Crystal & Space group & Case & Method & Distance r from the core center, most stable site [Å] \\
\hline
cubic W (wolfram) & Im-3m & substitutional Al on the W site at the 1/2⟨111⟩ edge dislocation, b = 1/2⟨111⟩, line direction ⟨112⟩, slip plane (110), defect spacing of 7.7 Å along the line & DFT-PBEsol & 0.7 \\